First-principles data

hexagonal TlScS2 (P63/mmc, no. 194) by hybrid DFT (HSE06) => calculated smallest direct gap 2.83 eV
rhombohedral RbCd(NO2)3 (R3, no. 146) by hybrid DFT (HSE06) => calculated smallest direct gap 4.19 eV
tetragonal Sr3SnCl8 (I4/mmm, no. 139) by hybrid DFT (HSE06) => calculated smallest direct gap 5.06 eV
Li2ZnBr4 (Pmn21) by r²SCAN+rVV10 => calculated smallest direct gap 4.54 eV
rhombohedral Ho(IO3)3 (R-3, no. 148) by hybrid DFT (HSE06) (remark: 4f levels left out) => calculated smallest direct gap 5.49 eV
monoclinic NH4SnF3 (Cm, no. 8) by HSE06+D3 => calculated smallest direct gap 5.61 eV, density 3.00 g/cm3, formation energy with respect to competing phases 17 meV atom⁻¹
cubic KBaN (F-43m, no. 216) by hybrid DFT (HSE06) => calculated smallest direct gap 1.69 eV
Hg3PoF6 (P1) by hybrid DFT (HSE06) => calculated smallest direct gap 2.96 eV